First-principles data

At the r²SCAN level, ScW₂Mo₈ in C2/m shows an imaginary dielectric function ε2 (interband only) at 0.5 eV of 97, an imaginary dielectric function ε2 (interband only) at 0.75 eV of 56, an imaginary dielectric function ε2 (interband only) at 1 eV of 46, an imaginary dielectric function ε2 (interband only) at 1.25 eV of 44, an imaginary dielectric function ε2 (interband only) at 1.5 eV of 38 and an imaginary dielectric function ε2 (interband only) at 2 eV of 30.

According to r²SCAN, Ni₃ZnGa₂ in P4/mmm has an elastic constant C11 of 186 GPa, an elastic constant C12 of 168 GPa, an elastic constant C13 of 166 GPa, an elastic constant C33 of 188 GPa, an elastic constant C44 of 107 GPa and an elastic constant C66 of 107 GPa.

At the r²SCAN level, BiRuSe in P2₁/c shows a Bi 6s PDOS per atom integrated over occupied states of 1.8, a barycentre of the filled part of the Bi 6s band referenced to the valence band edge Ev of -10.86 eV, a Bi 6p PDOS per atom integrated over occupied states of 3.0, a barycentre of the filled part of the Bi 6p band referenced to the valence band edge Ev of -2.85 eV, a Ru 4d PDOS per atom integrated over occupied states of 7.4 and a barycentre of the filled part of the Ru 4d band referenced to the valence band edge Ev of -2.12 eV.

According to r²SCAN, CaIn₃Ga in C2/m has a D(EF) of 0.38 per eV per atom.